- transition state of nitrogen in-diffusion at the aluminum-terminated Al3Ti(110) surface, N coverage 1.4 atoms/nm², between the most stable surface site and the most stable subsurface site up to 2.15 Å deep: rev-vdW-DF2 maximum host-atom displacement 0.46 angstrom, host strain energy E_strain 0.71 eV